DFT results

crystal & symmetry & functional & formation energy from the elements [eV/atom] \\
\hline
ordered SnTe0.5Se1.5 & #164 & r2SCAN+rVV10 & -0.4 \\
Li7Mn2O6F3 & #162 & r2SCAN+U & -2.5 \\
LiSnAs & #29 & DFT (r2SCAN) & -0.4 \\
CsBiTa2O7 & #26 & hybrid DFT (HSE06) & -2.4 \\
Ni2MnO4 & #65 & hybrid DFT (HSE06) & -1.6 \\
Sb3AsO2S4 & #1 & r2SCAN+D4 & -0.6 \\
LiTaN2 & #166 & r2SCAN+rVV10 & -1.3 \\
CaCuSi & #187 & DFT (r2SCAN) & -0.4 \\
NaCuZrTe3 & #63 & r2SCAN+rVV10 & -0.9 \\
CaPtN & #38 & r2SCAN+rVV10 & -0.8 \\
KNaTa2O6 & R3 & DFT (r2SCAN) & -2.9 \\
ordered K0.5Na0.5IO3 & #146 & DFT (r2SCAN) & -1.0 \\
Pt3Ga2Al3Si & Imm2 & DFT (PBEsol) & -0.7 \\
LiYAl2 & P4/mmm & DFT (r2SCAN) & -0.3 \\
BaMgSnBi & I4/mmm & r2SCAN+rVV10 & -0.7 \\
Zr2PCl2 & #166 & optB86b-vdW & -1.7 \\